| Compound | Symmetry | Case | Method | Remark | Result |
|---|---|---|---|---|---|
| (111)-oriented cubic TaCs2I6 surface | Fm-3m | t_film = 19.7 Å | optPBE-vdW | doubtful: it includes the strain energy of another functional's geometry | surface energy 0.2 J m-2 |
| AgCd2GaS4 | I-42m | (100) surface, 5.7 Å film | DFT (r2SCAN) | - | surface energy 0.7 J m-2 |
| SnGeIn$_{4}$Te$_{8}$ | C2/m | freestanding sheet, layer number N = 1 | optB88-vdW | - | DOS within ~0.2 eV of E$_{F}$ 0.275 states/eV per atom |
| TiS$_{3}$ | P2$_{1}$/m | $\mathrm{Lu_{Ti}}$ center, 1-in-8 replacement | DFT (r2SCAN) | doubtful: it includes the strain energy of another functional's geometry | substitutional energy -0.3 eV |
| AlTa$_{2}$Zr$_{2}$C$_{3}$ | P3m1 | neutral $\mathrm{Ta_{Zr}}$ center (site 2 of 4), supercell of 48 atoms | DFT (PBEsol) | - | DOS within ~0.4 eV of E$_{F}$ 0.321 states/eV per atom |
| SrAs | Immm | neutral $\mathrm{As_{i}}$ center, 32-atom supercell, Sr-rich conditions | DFT (LDA) | doubtful: it includes the strain energy of another functional's geometry | ΔE$_{f}$ 1.8 eV |
| CaPdIn | P31m | neutral H interstitial, 27-atom cell | hybrid DFT (HSE06) | - | DOS within ~0.4 eV of E$_{F}$ 0.421 states/eV per atom |
| Mn$_{2}$VSe$_{3}$ | Pm | - | DFT (PBEsol) | - | largest single-site spin moment (m$_{max}$) 3.807 μ_B |
| PtMgAs | F$\bar{4}$3m | - | DFT (PBEsol) | - | bulk modulus B 110 GPa |
| Zr$_{2}$La$_{2}$GeO$_{9}$ | C2/m | $\mathrm{N_{O}}$ center (site 3 of 7), 1-in-18 replacement | DFT (r2SCAN) | - | total magnetic moment per cell 1 μ_B; largest single-site spin moment (m$_{max}$) 0.624 μ_B |
| Sn$_{2}$Ni$_{2}$ScLa | P$\bar{3}$m1 | (10$\bar{1}$0) surface, slab thickness = 11.5 Å | hybrid DFT (HSE06) | - | DOS within ~0.2 eV of E$_{F}$ 0.545 states/eV per atom |
| Ga$_{7}$P$_{4}$As$_{2}$Sb | Cm | neutral $\mathrm{V_{P}}$ center (site 2 of 4), vs. pure elements, 42 atoms/cell | DFT (PBEsol) | - | ΔE$_{f}$ 1.8 eV |
| In4GaAs5 | Cm | - | DFT (r2SCAN) | - | theoretical energy gap between occupied and unoccupied states 0.026 eV |
| Al$_{2}$Ga$_{2}$InP$_{5}$ | Cm | (010) surface, slab thickness = 7.8 Å | DFT (PBEsol) | - | surface energy 0.9 J m-2 |
| VZrB$_{4}$ | P6/mmm | $\mathrm{Hf_{Zr}}$ center, 1-in-4 replacement | DFT (r2SCAN) | - | lattice parameter a 3.076 Å; cell parameter along the c axis 6.559 Å; ⟨d⟩ from the doped site to its 12 NNs 2.513 Å; atomic volume change ΔΩ/Ω$_{0}$ -0.529 % |
| TiZr$_{2}$HfN$_{4}$ | P$\bar{6}$m2 | (11$\bar{2}$0) surface, slab thickness = 7.7 Å | HISS | - | workfunction 3.9 eV |
| Hf3NbAl2 | P-3m1 | (11-20) surface, 9.5 Å film | hybrid DFT (HSE06) | - | workfunction 4.4 eV |
| Mn2SSe2 | R-3m | - | HSEsol | - | largest single-site spin moment (m$_{max}$) 4.231 μ_B |
| HgCdTe$_{2}$ | P3m1 | $\mathrm{Al_{Cd}}$ center (site 3 of 3), 1-in-9 replacement | vdW-DF2 | doubtful: it includes the strain energy of another functional's geometry | substitutional energy -0.1 eV |
| Pd$_{13}$Te$_{3}$ | Fd$\bar{3}$m | - | BEEF-vdW | - | DOS within ~0.4 eV of E$_{F}$ 0.612 states/eV per atom |
| Al$_{7}$Cd$_{2}$GeAs$_{8}$S$_{2}$ | Pm | two solute atoms near each other | hybrid DFT (HSE06) | doubtful: a label or description may not fit the structure that was computed | theoretical largest gap near E$_{F}$ 0.978 eV |
| MnTiF6 | Fm-3m | (001) surface, 4.0 Å film | hybrid DFT (HSE06) | - | largest single-site spin moment (m$_{max}$) 4.391 μ_B |
| AuPt$_{2}$Sr$_{6}$ | P$\bar{3}$1m | (11$\bar{2}$0) surface, slab thickness = 3.7 Å | hybrid DFT (HSE06) | - | workfunction 2.6 eV |
| Hg$_{3}$MgS$_{4}$ | P$\bar{4}$3m | - | HSE12 | - | theoretical band-gap energy 1.7 eV |